Computed values

With anisotropic Eliashberg theory in PBEsol, we obtain for Be2 Ir1 Li1 (Fm-3m) a superconducting temperature by anisotropic Eliashberg theory of 1.0 K.
With anisotropic Eliashberg theory in PBEsol, we obtain for N2 Sr1 Ta1 (R-3m) a superconducting temperature by anisotropic Eliashberg theory of 8.7 K.
With anisotropic Eliashberg theory in PBEsol, we obtain for C2 Ca1 Na1 (Imm2) a superconducting temperature by anisotropic Eliashberg theory of 0.0 K.
With anisotropic Eliashberg theory in PBEsol, we obtain for A15 Nb3Sn (Pm-3n) a superconducting temperature by anisotropic Eliashberg theory of 32.1 K. Measurements on it find a superconducting temperature of 18 K (A15, approximate).
With anisotropic Eliashberg theory in PBEsol, we obtain for Hg1 In1 Pb1 (P3m1) a superconducting temperature by anisotropic Eliashberg theory of 4.1 K.
Calculations on B4 Sc1 Y1 (Pmmm) with anisotropic Eliashberg theory in PBEsol yield a superconducting temperature by anisotropic Eliashberg theory of 0.4 K.
Calculations on Ag1 Pd2 Sr2 (Immm) with anisotropic Eliashberg theory in PBEsol yield a superconducting temperature by anisotropic Eliashberg theory of 0.0 K.
Calculations on K1 P2 Rh2 (I4/mmm) with anisotropic Eliashberg theory in PBEsol yield a superconducting temperature by anisotropic Eliashberg theory of 0.0 K.